With DFT (PBE), we obtain for monoclinic Cs₂LaYZn₂Te₆ [C2/m] a harmonic average of the effective mass of holes over crystal directions of 0.423 m_0.
With r2SCAN meta-GGA, we obtain for tetragonal ZrTiO₄ [P4/mmm] an enthalpy of formation of -3.3 eV per atom. As measured, ZrTiO4 (Pbcn) has a formation enthalpy of -2024.1 kJ/mol (298 K).